Computed values

Formula & Case & Functional & Remark & Result \\
\hline
alpha-quartz SiO2 & missing Si atom adjacent to a H interstitial (V_Si–H_i), charge -3, atom: O with 1 H at 1.06 Å and 1 Si at 1.58 Å, 1.1 Å from the defect & DFT (r2SCAN) & - & Bader charge of O (ground state) -1.52 e; change in the Bader charge of O (from the perfect crystal) 0.10 e \\
clean (001) face of HfO2 in the monoclinic phase & O atom (in CH3O; bonded to C, and to Hf of the surface; accepting an H bond from O) of reacted MeOH (split into CH3O (on Hf) and H (on O)), coverage 0.95 per nm² & r2SCAN on r2SCAN+rVV10 geometries & the surface is metastable, as it has a lower form; other products may be lower & Bader charge of O (ground state) -1.24 e; Bader charge of O (with the core hole, counting its charge) -0.71 e; adsorbate's gain of Bader electrons with the core hole (which overstates the charge transfer) 0.28 \\